Computed values

Compound, Symmetry, Functional, Remark, Result
ordered In0.5Ga0.5VO3, Pna21, HSE06 hybrid DFT, -, net magnetization 0.00 Bohr magnetons per atom
ZrRhCoTe6, Cm, r2SCAN+rVV10, -, crystallographic density Dx 7.18 g/cm³; energy above the lowest-energy combination of other phases 100 meV per atom; cohesive energy 4.01 eV per atom; total DOS at the Fermi energy 0.38 per eV per atom
SiAs2Se5, P-1, r2SCAN+rVV10, -, theoretical direct band gap 1.16 eV
YBa3N3, C2/m, r2SCAN meta-GGA, the magnetic order is undecided, net magnetization 0.01 Bohr magnetons per atom
TaCu2O4, P-1, r2SCAN+rVV10, -, theoretical direct band gap 0.59 eV
CoGaSn2Sb3, Pmmm, r2SCAN+rVV10, -, volume 23.5 Å³ per atom
ZrInSbO6, P42nm, r2SCAN+rVV10, -, net magnetization 0.00 Bohr magnetons per atom
Bi4Al4Sc, P2/m, r2SCAN+rVV10, -, formation energy -0.17 eV per atom